Calculated properties

Calculations on HfCu6Al6 in Immm, orthorhombic with r2SCAN yield a unscreened plasma energy of free electrons of 5.15 eV, a least unscreened plasma energy over polarisations of 4.74 eV, a lowest plasmon of 17.19 eV, a plasmonic quality −ε1/ε2 at 633 nm of 0.09, a sunlight absorbed by an opaque piece of 38 % and a daylight through a 10 nm film of 21 %. Calculations on CuIn2 in Fddd, orthorhombic with r2SCAN yield a unscreened plasma energy of free electrons of 7.31 eV, a least unscreened plasma energy over polarisations of 6.76 eV, a lowest plasmon of 12.08 eV, a plasmonic quality −ε1/ε2 at 633 nm of 1.2, a sunlight absorbed by an opaque piece of 18 % and a daylight through a 10 nm film of 13 %. Calculations on Pu2BrCl4 in R-3m with r2SCAN+U yield a unscreened plasma energy of free electrons of 0.45 eV, a least unscreened plasma energy over polarisations of 0.33 eV, a lowest plasmon of 0.43 eV, an interband onset of 2.64 eV, a width of clear window above plasmon of 2.21 eV and a sunlight absorbed by an opaque piece of 88 %. Calculations on SrPd2Al3 in Cmcm with r2SCAN yield a unscreened plasma energy of free electrons of 3.92 eV, a least unscreened plasma energy over polarisations of 3.81 eV, a lowest plasmon of 13.27 eV, a plasmonic quality −ε1/ε2 at 633 nm of 0.08, a sunlight absorbed by an opaque piece of 42 % and a daylight through a 10 nm film of 33 %. With r2SCAN, we obtain for YPt2Ge2 in C2/m, monoclinic a unscreened plasma energy of free electrons of 4.89 eV, a least unscreened plasma energy over polarisations of 4.20 eV, a lowest plasmon of 15.08 eV, a plasmonic quality −ε1/ε2 at 633 nm of 0.08, a sunlight absorbed by an opaque piece of 45 % and a daylight through a 10 nm film of 33 %. With r2SCAN, we obtain for SrAu2In5 in Immm, orthorhombic a unscreened plasma energy of free electrons of 4.88 eV, a least unscreened plasma energy over polarisations of 4.46 eV, a lowest plasmon of 11.01 eV, a plasmonic quality −ε1/ε2 at 633 nm of 0.61, a sunlight absorbed by an opaque piece of 29 % and a daylight through a 10 nm film of 16 %. With r2SCAN, we obtain for Y3Rh2Sn in P4/mmm, tetragonal a unscreened plasma energy of free electrons of 4.40 eV, a least unscreened plasma energy over polarisations of 4.13 eV, a lowest plasmon of 12.12 eV, a sunlight absorbed by an opaque piece of 43 %, a daylight through a 10 nm film of 28 % and a width of hyperbolic range of 0.00 eV. With r2SCAN, we obtain for Hf10Ga6C in P-31m, trigonal a unscreened plasma energy of free electrons of 2.50 eV, a least unscreened plasma energy over polarisations of 1.97 eV, a lowest plasmon of 16.49 eV, a sunlight absorbed by an opaque piece of 48 %, a daylight through a 10 nm film of 27 % and a width of hyperbolic range of 0.00 eV. Calculations on Ba2RhPd3In4 in P-4m2, tetragonal with r2SCAN yield a unscreened plasma energy of free electrons of 3.92 eV, a least unscreened plasma energy over polarisations of 2.78 eV, a lowest plasmon of 10.35 eV, a plasmonic quality −ε1/ε2 at 633 nm of 0.73, a sunlight absorbed by an opaque piece of 34 % and a daylight through a 10 nm film of 39 %. With r2SCAN, we obtain for CaZrIr2Al in I-4m2 a unscreened plasma energy of free electrons of 3.45 eV, a least unscreened plasma energy over polarisations of 3.35 eV, a lowest plasmon of 14.37 eV, a sunlight absorbed by an opaque piece of 49 %, a daylight through a 10 nm film of 28 % and a width of hyperbolic range of 0.00 eV. With r2SCAN, we obtain for PtB in R-3m, rhombohedral a unscreened plasma energy of free electrons of 3.93 eV, a least unscreened plasma energy over polarisations of 2.41 eV, a sunlight absorbed by an opaque piece of 48 %, a daylight through a 10 nm film of 31 % and a mean interband ε2 from 800 to 2500 nm of 26. With r2SCAN, we obtain for AuZn4 in I4/m a unscreened plasma energy of free electrons of 8.17 eV, a least unscreened plasma energy over polarisations of 8.05 eV, a lowest plasmon of 11.66 eV, a plasmonic quality −ε1/ε2 at 633 nm of 1.3, a sunlight absorbed by an opaque piece of 18 % and a daylight through a 10 nm film of 17 %.